With PBEsol, we obtain for W self-diffusion along the Σ3 (111)[1-10] symmetric tilt grain boundary in bcc W (remark: the same calculation in r2SCAN missed its lab check) a V_W formation energy of 1.61 eV and a formation energy of the W self-interstitial atom (SIA) of 1.13 eV.